DFT results

Task: estimate the PBE+D4 result for Cd2SSe [P3m1] (remark: without LO-TO splitting).
Answer: highest zone-center phonon frequency 261 cm-1

Q: What does PBEsol give for the titanium tungsten oxide TiWO₅ [I4mm] (at 5 GPa)?
A: The volume is 16.6 Å³/atom.

Task: estimate the PBEsol result for the scandium indium oxide ScInO₃ [R3c] (at 12 GPa).
Answer: lattice constant a 5.331 Å, lattice constant c 13.97 Å, density 6.018 g/cm³, mean distance to the nearest neighbour 2.034 Å, shortest distance from Sc to its first shell of neighbours 2.021 Å and longest distance from Sc to its first shell of neighbours 2.147 Å

Q: What does LDA give for the lead tin oxide PbSnO₂ [P4mm] (+0.5% uniaxial strain along [110])?
A: The volume is 18.0 Å³/atom.

Task: estimate the r²SCAN result for Li3Ag2F5 [Immm].
Answer: hole mass (harmonic mean over directions) 2.323 m_e

Task: estimate the LDA result for TiNbAl6 [C2/m] (+2% biaxial strain in the (100) plane, other dimensions held).
Answer: density of states within about 0.2 eV of the Fermi level 0.352 states/eV per atom, energy relative to the unstrained cell 11.89 meV/atom and mean in-plane stress, positive in tension 6.074 GPa

Q: What does LDA give for HfSi₂N₄ [R3m] (on the lattice of GeSi2N4)?
A: The mean electron effective mass is 0.45 m_e.

Q: What does PET-OMAD-S (machine-learned potential) give for ZrGeSi4N8 [R3m]?
A: The shear modulus (Hill average) is 177.2 GPa, the Young's modulus (Hill average) is 430.5 GPa, the elastic constant C11 is 526.3 GPa, the elastic constant C12 is 124.4 GPa, the elastic constant C13 is 118.7 GPa and the elastic constant C33 is 491.8 GPa.

Q: What does PET-OMAD-S (machine-learned potential) give for the yttrium gallium aluminum nitride YGa₂AlN₄ [I4̄m2] (remark: without LO-TO splitting)?
A: The highest zone-center phonon frequency is 703 cm-1.

Q: What does PBE give for ordered Sr₀.₅Ca₀.₅ZrO₃ [Fm3̄m]?
A: The volume is 14.4 Å³/atom.

Task: estimate the PBEsol result for the Ti-Ta-Nb-Co compound Ti₂Ta₂NbCo₅ [P4/mmm] (+3% biaxial strain in the (110) plane, other dimensions held) (remark: doubtful).
Answer: energy relative to the unstrained cell 30.78 meV/atom

Q: What does PET-OMAD-S (machine-learned potential) give for Co2NiSi6 [I4/mmm] (+0.8% biaxial strain in the (110) plane)?
A: The energy relative to the unstrained cell is 1.270 meV/atom and the mean in-plane stress, positive in tension is 2.041 GPa.

Q: What does PBE0 give for zinc(II) selenide (ZnSe)?
A: The calculated band gap is 2.85 eV.
Experiment gives ZnSe (F-43m) a band gap of 2.82 eV (zincblende, 0 K).

Task: estimate the GLLB-SC result for elpasolite cesium lithium yttrium chloride [Fm3̄m] (-1% uniaxial strain along [110]) (remark: doubtful).
Answer: hole mass (harmonic mean over directions) 1.839 m_e

Q: What does PBE give for the Co-Au-Ru-Al compound CoAuRuAl [Pmmm] (at 9 GPa)?
A: The density of states within about 0.2 eV of the Fermi level is 1.038 states/eV per atom, the mean Fermi velocity is 2.417 10⁵ m/s, the spin polarisation near the Fermi level is -49.22 % and the largest spin moment on one atom is 1.523 μB.

Task: estimate the LDA result for the Cu-Bi compound CuBi [R3̄m].
Answer: density of states within about 0.2 eV of the Fermi level 0.441 states/eV per atom and mean Fermi velocity 12.31 10⁵ m/s

Task: estimate the r²SCAN result for rocksalt zinc(II) sulfide.
Answer: energy relative to the R3m (form 1) structure 312.7 meV/atom

Task: estimate the rSCAN result for Ti₃SeS₂ [P6̄m2] (-0.5% uniaxial strain along [0001]) (remark: doubtful).
Answer: density of states within about 0.2 eV of the Fermi level 0.191 states/eV per atom

Task: estimate the PBEsol result for Cu2CoMnO4 [I-4m2] (+1% biaxial strain in the (001) plane, other dimensions held).
Answer: largest spin moment on one atom 3.602 μB and mean in-plane stress, positive in tension 4.660 GPa

Task: estimate the TASK result for ordered In₀.₇₅Ga₀.₂₅Te [P3m1] (-1% biaxial strain in the (0001) plane).
Answer: hole mass (harmonic mean over directions) 0.273 m_e

Task: estimate the r²SCAN result for Hf3TiGe4 [Cmmm].
Answer: density of states within about 0.2 eV of the Fermi level 0.225 states/eV per atom

Q: What does r²SCAN give for Hf₂ZrGeO₈ [P2/m] (-0.5% biaxial strain in the (001) plane)?
A: The volume is 11.7 Å³/atom.

Task: estimate the r²SCAN result for Sn₃Pb₃C₄Ge₂ [P3m1] (remark: doubtful: it includes the strain energy of another functional's geometry).
Answer: formation energy 0.91 eV/atom

Task: estimate the LDA result for the zirconium cadmium aluminum carbide Zr₄CdAlC₂ [P6̄m2].
Answer: density of states within about 0.2 eV of the Fermi level 0.598 states/eV per atom

Q: What does optB88-vdW give for an atomically thin sheet of Sc₂SeTe₂ (+3% uniaxial strain in its plane, at right angles to a shortest lattice vector, other dimensions held) (remark: doubtful)?
A: The ionization energy is 5.24 eV.

Q: What does MACE-MPA-0+D3(BJ) (machine-learned potential) give for Hf3Si3N8 [Pm]?
A: The shear modulus (Hill average) is 33.30 GPa, the Young's modulus (Hill average) is 92.78 GPa, the Poisson's ratio (Hill average) is 0.393, the longitudinal speed of sound in a polycrystal is 5.353 km/s, the transverse speed of sound in a polycrystal is 2.246 km/s and the elastic Debye temperature is 320.4 K.

Task: estimate the SevenNet-l3i5 (machine-learned potential) result for MgCdZn2O4 [Pm] (+0.8% biaxial strain in the (001) plane).
Answer: energy relative to the unstrained cell 0.777 meV/atom and mean in-plane stress, positive in tension 1.163 GPa

Task: estimate the r²SCAN result for ordered LiTa₀.₅Nb₀.₅O₃ [C2] (-1% biaxial strain in the (100) plane).
Answer: longest distance from Li to its first shell of neighbours 2.085 Å and strain normal to the (100) plane 0.128 %

Q: What does AM05 give for the cobalt palladium nickel germanide CoPd₂NiGe₄ [Pm] (-1% biaxial strain in the (001) plane)?
A: The calculated band gap is 0.00 eV.

Task: estimate the PBE result for RbO₄Cl [F4̄3m] (-1.2% biaxial strain in the (001) plane) (remark: doubtful).
Answer: hole mass (harmonic mean over directions) 3.255 m_e

Task: estimate the PBE+D3(BJ) result for SbInSe₂Te [R3m] (remark: doubtful: the gap is so narrow that the bands may be crossed or inverted).
Answer: calculated smallest direct gap 0.283 eV

Q: What does PBE give for the cobalt nickel silicide Co₂Ni₃Si₁₀ [I4/mmm] (-2.25% biaxial strain in the (001) plane, other dimensions held)?
A: The density of states within about 0.4 eV of the Fermi level is 0.155 states/eV per atom, the energy relative to the unstrained cell is 14.86 meV/atom and the mean in-plane stress, positive in tension is -8.800 GPa.